Computed values

w-AlN, Os_Al, charge +2, spin 1/2, about Cs symmetry, nucleus: N with 1 Os at 1.88 Å and 3 Al at 1.95 to 1.98 Å, 1.88 Å from the atom with the most spin, mean of 2 alike / HSE06 hybrid DFT / isotropic part of the nitrogen-14 hyperfine tensor: 0.28 MHz / ¹⁴N anisotropic hyperfine constant b (A∥ = a + 2b): 5.22 MHz / ¹⁴N quadrupole coupling constant e²qQ/h: 1.49 MHz / asymmetry parameter of the electric-field-gradient (EFG) tensor: 0.71 / ∫(ρ↑ − ρ↓) dV over the atom's Voronoi cell: 0.086 electrons / s-orbital spin population in the atom's PAW sphere: 0.001 electrons